Computed values

Formula  Space group  System  Theory  CQ(⁶⁹Ga) [MHz]  Atomic spin population (Voronoi partitioning) [electrons]
wurtzite GaN  P6_3mc  Ga_N center, charge +2, spin 1, about C3v symmetry, nucleus: Ga with 4 N at 1.92 to 1.95 Å, 5.01 Å from the atom with the most spin, mean of 6 alike  r2SCAN on HSE06 geometries  -9.24  0.008